Within PBEsol, NbWAl$_{10}$ (P321, No. 150) (superlattice period 2 + 2) is found to have a density of 4.845 g/cm³, a mean distance to the nearest neighbour of 2.759 Å, a lattice constant a of 4.922 Å, a lattice constant c of 17.86 Å, a mean distance from W to its 12 nearest neighbours of 2.793 Å and a mean distance from Nb to its 12 nearest neighbours of 2.816 Å.

Within PET-OMat-S (machine-learned potential), Nb3CN2 (P-6m2) is found to have a volume of 11.3 Å³ per atom.

Within r²SCAN, MgHgTe$_{2}$ (P3m1, No. 156) (remark: doubtful: it includes the strain energy of another functional's geometry) is found to have a formation energy of -0.61 eV per atom.

In$_{2}$AlAs$_{3}$ (P3m1, No. 156) was studied in LAK (remark: doubtful: it includes the strain energy of another functional's geometry), where its formation energy equals -0.45 eV per atom.

Within PBEsol, CsSnClI$_{2}$ (P4/mmm, No. 123) (remark: doubtful: the gap is so narrow that the bands may be inverted) is found to have an electron effective mass of 0.07 electron masses.

TaNbSeSTe$_{2}$ (P3m1, No. 156) (superlattice period 1 + 1) was studied in LDA (remark: doubtful: the average over energy may be far from the value at the Fermi level itself, and can even change the other way), where its density of states within about 0.4 eV of the Fermi level equals 0.740 states/eV per atom.

Within PBE+D3(BJ), a two-dimensional (2D) nanosheet of WSeTe (bilayer, 180° twist, Se on top of Te) is found to have a lattice constant a of 3.386 Å, a mean distance to the nearest neighbour of 2.603 Å, a height between the outermost atoms of 10.78 Å and a spacing of the two layers' centres of 7.266 Å.

Within PBEsol, CoCuAs$_{4}$ (P$\bar{1}$, No. 2) is found to have a density of states within about 0.4 eV of the Fermi level of 0.343 states/eV per atom.